Computed values

formula	space group	system	method	remark	result
ZrTe	P$\bar{6}$m2	ε = +1.5% along [11$\bar{2}$0], all other strain components zero	PBEsol	-	density of states within about 0.2 eV of the Fermi level 0.155 states/eV per atom; mean Fermi velocity 2.587 10⁵ m/s; energy relative to the unstrained cell 2.281 meV/atom; uniaxial stress, positive in tension 2.037 GPa
In$_{2}$Se	P$\bar{3}$m1	-0.5% biaxial strain parallel to (11$\bar{2}$0)	HSE06	without LO-TO splitting	highest zone-center phonon 119 cm⁻¹